Calculated properties

Within ωB97M-V//ωB97X-D3(BJ), the gas-phase dissociative electron attachment e⁻ + Hf(OMe)3(OSiMe3) → Hf(OMe)2(OSiMe3)⁻ + OCH3 (remark: not checked against measurements) is found to have a thermochemical threshold energy at 0 K of 4.68 eV.
Within B2GP-PLYP-D3(BJ)//ωB97X-D3(BJ), the gas-phase ion-pair formation e⁻ + WCl5(thf) → WCl4(thf)⁺ + Cl⁻ + e⁻ (thf: tetrahydrofuran) (remark: not checked against measurements) is found to have a thermochemical threshold energy at 0 K of 6.51 eV.
the gas-phase dissociative electron attachment e⁻ + Ni(CO)2(NCMe) → Ni(CO)(NCMe)⁻ (rearranged) + CO (NCMe: acetonitrile) was studied in PBE0-D3(BJ)//ωB97X-D3(BJ) (remark: not checked against measurements; the double hybrid and the other functionals disagree), where its thermochemical threshold energy at 0 K equals 0.76 eV.
the gas-phase ion-pair formation e⁻ + BMe2(NC4H8) → BMe(NC4H8)⁺ + CH3⁻ + e⁻ (ligand: pyrrolidino) was studied in CCSD(T)//ωB97X-D3(BJ) (remark: not checked against measurements), where its thermochemical threshold energy at 0 K equals 9.86 eV.
the gas-phase dissociative electron attachment e⁻ + AsMe2(tBu) → AsMe(tBu) + CH3⁻ was studied in B2GP-PLYP-D3(BJ)//ωB97X-D3(BJ) (remark: not checked against measurements), where its thermochemical threshold energy at 0 K equals 2.73 eV.
the gas-phase ion-pair formation e⁻ + SeMe(OtBu) → Se(OtBu)⁻ + CH3⁺ + e⁻ was studied in CCSD(T)//ωB97X-D3(BJ) (remark: not checked against measurements), where its thermochemical threshold energy at 0 K equals 10.49 eV.
the gas-phase dissociative ionization e⁻ + Ti(NHtBu)(OMe)3 → Ti(NHtBu)(OMe)2 + OCH3⁺ (rearranged) + 2 e⁻ was studied in B2GP-PLYP-D3(BJ)//ωB97X-D3(BJ) (remark: not checked against measurements), where its thermochemical threshold energy at 0 K equals 11.41 eV.
the gas-phase dissociative ionization e⁻ + Ti(NMe2)3(OSiH3) → Ti(NMe2)3⁺ + SiH3O + 2 e⁻ was studied in PBE0-D3(BJ)//ωB97X-D3(BJ) (remark: not checked against measurements), where its thermochemical threshold energy at 0 K equals 10.82 eV.
Within PBE0-D3(BJ)//ωB97X-D3(BJ), the gas-phase ion-pair formation e⁻ + GeMe3(NMe2) → GeMe3⁻ + NMe2⁺ (rearranged) + e⁻ (remark: not checked against measurements) is found to have a thermochemical threshold energy at 0 K of 7.87 eV.
the gas-phase dissociative electron attachment e⁻ + SbCl2(NEtMe) → SbCl2⁻ + NEtMe was studied in B2GP-PLYP-D3(BJ)//ωB97X-D3(BJ) (remark: not checked against measurements; a ground state's spin is unsure), where its thermochemical threshold energy at 0 K equals 0.61 eV.
the gas-phase ion-pair formation e⁻ + MnEt(CO)5 → MnEt(CO)4⁻ (rearranged) + CO⁺ + e⁻ was studied in PBE0-D3(BJ)//ωB97X-D3(BJ) (remark: not checked against measurements), where its thermochemical threshold energy at 0 K equals 13.44 eV.
Within r2SCAN-D4//ωB97X-D3(BJ), the gas-phase dissociative ionization e⁻ + AsH(NEtMe)2 → As(NEtMe)2⁺ + H + 2 e⁻ (remark: not checked against measurements) is found to have a thermochemical threshold energy at 0 K of 8.40 eV.
Within ωB97M-V//ωB97X-D3(BJ), the gas-phase dissociative electron attachment e⁻ + Ti(NCO)(NMe2)3 → Ti(NMe2)3 + NCO⁻ (remark: not checked against measurements) is found to have a thermochemical threshold energy at 0 K of 1.32 eV.
Within ωB97M-V//ωB97X-D3(BJ), the gas-phase ion-pair formation e⁻ + AsMe2(OSiMe3) → AsMe2⁺ + OSiMe3⁻ + e⁻ (remark: not checked against measurements) is found to have a thermochemical threshold energy at 0 K of 8.61 eV.
the gas-phase DEA channel NbCl5(thf) + e⁻ → Cl⁻ + NbCl4(thf) (thf: tetrahydrofuran) was studied in B2GP-PLYP-D3(BJ)//ωB97X-D3(BJ) (remark: not checked against measurements), where its thermochemical threshold energy at 0 K equals -0.48 eV.
the gas-phase dissociative electron attachment e⁻ + Hf(allyl)(NMe2)3 → Hf(allyl)(NMe2)2⁻ + NMe2 was studied in B2GP-PLYP-D3(BJ)//ωB97X-D3(BJ) (remark: not checked against measurements), where its thermochemical threshold energy at 0 K equals 3.26 eV.
Within PBE0-D3(BJ)//ωB97X-D3(BJ), the gas-phase dissociative electron attachment e⁻ + S(NHMe)(NEtMe) → S(NHMe)⁻ + NEtMe (remark: not checked against measurements) is found to have a thermochemical threshold energy at 0 K of 1.04 eV.
the gas-phase reaction e + Cr(CO)4(PF3) → CO⁺ + Cr(CO)3(PF3) + 2e was studied in r2SCAN-D4//ωB97X-D3(BJ) (remark: not checked against measurements), where its thermochemical threshold energy at 0 K equals 15.79 eV.
the gas-phase ion-pair formation e⁻ + ScCl3(thf) → ScCl2(thf)⁺ + Cl⁻ + e⁻ (thf: tetrahydrofuran) was studied in B2GP-PLYP-D3(BJ)//ωB97X-D3(BJ) (remark: not checked against measurements), where its thermochemical threshold energy at 0 K equals 7.58 eV.
the gas-phase ion-pair formation e⁻ + TaCl4(Me-amd) → TaCl4⁺ + Me-amd⁻ + e⁻ (Me-amd: N,N'-dimethylacetamidinato) was studied in ωB97M-V//ωB97X-D3(BJ) (remark: not checked against measurements), where its thermochemical threshold energy at 0 K equals 9.57 eV.
Within B2GP-PLYP-D3(BJ)//ωB97X-D3(BJ), the gas-phase dissociative ionization e⁻ + Ni(CO)2(NCMe) → Ni(CO)(NCMe)⁺ + CO + 2 e⁻ (NCMe: acetonitrile) (remark: not checked against measurements) is found to have a thermochemical threshold energy at 0 K of 9.02 eV.
Within r2SCAN-D4//ωB97X-D3(BJ), the gas-phase dissociative electron attachment e⁻ + SnF(hmds) → Sn(hmds)⁻ + F (hmds: bis(trimethylsilyl)amido) (remark: not checked against measurements) is found to have a thermochemical threshold energy at 0 K of 4.06 eV.
Within CCSD(T)//ωB97X-D3(BJ), the gas-phase dissociative electron attachment e⁻ + Nb(NMe2)2 → Nb(NMe2)⁻ + NMe2 (remark: not checked against measurements) is found to have a thermochemical threshold energy at 0 K of 3.05 eV.
the gas-phase dissociative ionization e⁻ + Cr(CO)5(SMe2) → Cr(CO)5⁺ + Me2S + 2 e⁻ was studied in B2GP-PLYP-D3(BJ)//ωB97X-D3(BJ) (remark: not checked against measurements; the double hybrid and the other functionals disagree; a ground state's spin is unsure), where its thermochemical threshold energy at 0 K equals 10.63 eV.
Within ωB97M-V//ωB97X-D3(BJ), the gas-phase dissociative ionization e⁻ + CoCp(NMe3) → Co(NMe3)⁺ + Cp + 2 e⁻ (remark: not checked against measurements) is found to have a thermochemical threshold energy at 0 K of 9.13 eV.
Within PBE0-D3(BJ)//ωB97X-D3(BJ), the gas-phase dissociative ionization e⁻ + Zr(OMe)4(NCMe) → Zr(OMe)4 + MeCN⁺ + 2 e⁻ (NCMe: acetonitrile) (remark: not checked against measurements) is found to have a thermochemical threshold energy at 0 K of 12.05 eV.
Within ωB97M-V//ωB97X-D3(BJ), the gas-phase ion-pair formation e⁻ + SiH3(NMe2) → SiH3⁻ + NMe2⁺ (rearranged) + e⁻ (remark: not checked against measurements) is found to have a thermochemical threshold energy at 0 K of 8.14 eV.
the gas-phase dissociative electron attachment e⁻ + SeCl(NiPr2) → Se(NiPr2) + Cl⁻ was studied in B2GP-PLYP-D3(BJ)//ωB97X-D3(BJ) (remark: not checked against measurements), where its thermochemical threshold energy at 0 K equals -1.08 eV.
Within CCSD(T)//ωB97X-D3(BJ), the gas-phase dissociative ionization e⁻ + YEt2(NH2) → YEt(NH2)⁺ (rearranged) + C2H5 + 2 e⁻ (remark: not checked against measurements) is found to have a thermochemical threshold energy at 0 K of 8.07 eV.
Within CCSD(T)//ωB97X-D3(BJ), the gas-phase dissociative ionization e⁻ + PGMEA → CH3OCH2CH(CH3)OCO⁺ (as loosely held pieces) + CH3 + 2 e⁻ (parent molecule: 1-methoxy-2-propyl acetate) is found to have a thermochemical threshold energy at 0 K of 9.88 eV.
Within PBE0-D3(BJ)//ωB97X-D3(BJ), the gas-phase dissociative electron attachment e⁻ + BMe2(Me-amd) → BMe2⁻ + Me-amd (Me-amd: N,N'-dimethylacetamidinato) (remark: not checked against measurements) is found to have a thermochemical threshold energy at 0 K of 5.14 eV.
Within r2SCAN-D4//ωB97X-D3(BJ), the gas-phase DEA reaction BCl2(NC4H8) + e⁻ → BCl(NC4H8) + Cl⁻ (ligand: pyrrolidino) (remark: not checked against measurements) is found to have a thermochemical threshold energy at 0 K of 1.49 eV.